DFT results

Formula	Symmetry	Theory	net spin moment [μB/atom]
IrRhGe2	#31	DFT-LDA	0.0